When CuPt-type InGaP2 ((0001) biaxial strain, ε = -1.5%) is calculated with GGA-PBEsol, the me* is 0.08 m_0. In the lab, InGaP2 (partially ordered, R3m) shows an electron mass of 0.08 m_e (film, from linear shift of interface free-electron to acceptor line in GaAs/InGaP2 heterostructure, magneto-photoluminescence).
We ran GGA-PBE on InGa2AlO6 (space group Cm, #8) (+2.25% shear, axes [001] and [010]) (remark: doubtful) and found that its hole effective mass (harmonic mean over directions) is 3.247 m_0.
When ScGe2SbTe5 (space group P3m1, #156) ((0001) plane strained biaxially by +1%, remaining dimensions unchanged) is calculated with GGA-PBE, the hole effective mass (harmonic mean over directions) is 0.147 m_0.
We ran LDA on beta-ZnP2O6 (-1% [100] uniaxial strain) and found that its calculated electronic band gap is 4.8 eV.
We ran GGA-PBEsol on Ba2MnNiO6 (space group P4/mmm) (+1% uniaxial strain along [110]) and found that its magnetization M is 0.4 μB per atom.
When Li2TaNbO6 (space group R3, #146) is calculated with GGA-PBE, the unit-cell parameter a is 5.187 Å, the c-axis length is 13.96 Å, the density ρ is 5.878 g/cm³ and the mean nearest-neighbour distance is 1.940 Å.
When SnGe3Si2N8 (space group Pm, #6) is calculated with PET-OMat-S (machine-learned potential) (remark: without LO-TO splitting), the ω_max(Γ) is 936 cm-1.
When W2MoO9 (space group P-3m1) (+2.4% biaxial strain in the (11-20) plane) is calculated with r²SCAN (remark: doubtful), the me* is 0.24 m_0.
When Ta2CN (space group Imm2, #44) (Imm2 ordering, 75% unlike pairs) is calculated with GGA-PBEsol, the electronic DOS in a window of about ±0.4 eV centered on the Fermi energy is 0.482 states/eV per atom and the energy relative to the Imm2 ordering with 62% unlike pairs is -6.186 meV/atom.
When In4P3Sb (space group R3m, #160) is calculated with PET-OMAD-S (machine-learned potential), the elastic constant C44 is 17.17 GPa, the Voigt-Reuss-Hill Poisson ratio ν_VRH is 0.323, the Vickers hardness predicted by an empirical model is 3.390 GPa, the longitudinal sound velocity vl (polycrystalline) is 4.104 km/s, the polycrystalline transverse sound velocity is 2.099 km/s and the Debye temperature derived from elastic moduli is 232.1 K.
When NaNbO3 (space group R3m, #160) ((0001) biaxial strain, ε = +0.75%) is calculated with SevenNet-0 (machine-learned potential), the energy difference ΔE with respect to the unstrained lattice is 1.053 meV/atom and the ⟨σ∥⟩ (tension positive) is 1.714 GPa.
When NiPtAsI (space group P3m1, #156) (under 4 GPa) is calculated with GGA-PBE, the unit-cell parameter a is 3.783 Å, the c-axis length is 6.172 Å, the density ρ is 9.889 g/cm³, the mean nearest-neighbour distance is 2.555 Å, the shortest bond length from I to its first coordination sphere is 2.679 Å and the maximum distance from I to its first-shell neighbors is 2.679 Å.
We ran optB86b-vdW on a sheet of InGaSSe (remark: doubtful) and found that its conduction band minimum below the vacuum level is 4.8 eV.
When ZrW3C4 (space group R-3m) is calculated with SevenNet-l3i5 (machine-learned potential), the Voigt–Reuss–Hill shear modulus is 61.17 GPa, the Young's modulus (Voigt–Reuss–Hill average) is 172.0 GPa, the elastic constant C11 is 387.7 GPa, the elastic constant C12 is 240.7 GPa, the elastic constant C13 is 277.6 GPa and the elastic constant C33 is 384.5 GPa.
We ran r²SCAN on Ge3Sn (space group P-6m2) and found that its electronic DOS in a window of about ±0.2 eV centered on the Fermi energy is 0.418 states/eV per atom.
We ran r²SCAN on InGa4AlSb6 (space group Cm, #8) and found that its cell volume per atom is 30 A^3/atom.